V6TcRu (I4/mmm) by r2SCAN meta-GGA -> formation energy -0.3 eV/atom
MgPt2Ga2 (P-3m1) by HSE06 hybrid DFT -> formation energy -0.8 eV/atom
ReCo3Al4 (R-3m) by r2SCAN meta-GGA -> formation energy -0.4 eV/atom
Zn3Al4O9 (C2/m) by HSE06 hybrid DFT -> formation energy -2.4 eV/atom